r2SCAN+rVV10 run on amorphous SiO2 surface with 1.4 free OH/nm², etch step (*O)3SiF + HF(g) + H2O(g) → (*O)2SiF2 + *OH + H2O(g) (HF breaking the Si-O back bond, with H2O as the proton's relay), at the Si atom initially bonded to one F (1.58 Å) and three O (1.62, 1.64, 1.66 Å), 1.66 Å bond cleaved, 1.45 nm² surface cell (remark: a lower adsorbed state, with the proton already passed, may exist; one patch of a glass that a learned potential made; one site of one small amorphous model; the surface is metastable, as it has a lower form) finished: ZPE correction to E_a (adsorbed state → TS) = -0.03 eV, ΔE_ZPE (coadsorption of both molecules, before reaction) = 0.20 eV
HSE06 on r2SCAN+rVV10 geometries run on unsupported (001) nanosheet comprising 6 cationic layers of orthorhombic Pca21-HfO2, polar along c, 1×2 lateral cell, O²⁻ excess on the positive face and equal deficit on the negative face, each 1 per 52 Å² (remark: not checked against measurements; the k-mesh can miss a band edge) finished: bulk-referenced electron affinity (positive polarization face) = 2.25 eV, electron affinity from the bulk CBM at the negative polar surface = 2.74 eV
DFT (r2SCAN) run on a-InGaZnO4 (low density, 5.53 g/cc), In atom (bonded to 6 O; 3.38 Å from the defect) at an O vacancy holding two H (charge 0; as two H on metals; the missing O was bonded to 1 In and 2 Ga; nearest metals Ga at 1.6 Å, In at 2.2 Å, Ga at 2.5 Å, Zn at 2.9 Å and Ga at 3.6 Å) (remark: not checked against measurements; a learned potential made the glass; with the core hole its sign may differ) finished: In 1s BE shift (initial state only) vs. mean In BE of the defect-free film = -0.07 eV, change in the atom's initial-state In 1s binding energy on introducing the defect = -0.12 eV